We ran r2SCAN+rVV10 on RuSiO5 in P21 and found that its calculated density is 4.10 g/cm^3, its formation energy ΔEcp relative to the most competing phases is 80 meV per atom, its cohesive energy per atom is 5.45 eV/atom and its D(EF) is 0.06 per eV per atom.
We ran r2SCAN on VCuSi in Pmma and found that its calculated density is 6.25 g/cm^3, its formation energy ΔEcp relative to the most competing phases is 100 meV per atom, its cohesive energy per atom is 4.69 eV/atom and its D(EF) is 0.49 per eV per atom.
When KSr₅Ru₃Ta₂O₁₈ in R3 is calculated with r2SCAN, the calculated density is 6.24 g/cm^3, the cohesive energy per atom is 5.77 eV/atom and the D(EF) is 0.175 per eV per atom.
When HfTi2C3 in Immm is calculated with r2SCAN, the calculated density is 7.83 g/cm^3, the formation energy ΔEcp relative to the most competing phases is 49 meV per atom, the cohesive energy per atom is 7.40 eV/atom and the D(EF) is 0.13 per eV per atom.
When Ba₂CuCoN₂ in Pbcm is calculated with r2SCAN, the calculated density is 5.68 g/cm^3, the formation energy ΔEcp relative to the most competing phases is -2 meV per atom and the cohesive energy per atom is 4.24 eV/atom.
We ran r2SCAN on V₅Mn₂Zn₃ in Pmm2 and found that its calculated density is 6.86 g/cm^3, its formation energy ΔEcp relative to the most competing phases is 27 meV per atom and its D(EF) is 0.55 per eV per atom.
We ran r2SCAN+U+rVV10 on Bi2Fe2O5 in Ima2 and found that its calculated density is 7.75 g/cm^3.
When Hf₅B₂ in C2/c is calculated with r2SCAN, the calculated density is 12.55 g/cm^3, the formation energy ΔEcp relative to the most competing phases is 116 meV per atom, the cohesive energy per atom is 6.66 eV/atom and the D(EF) is 0.64 per eV per atom.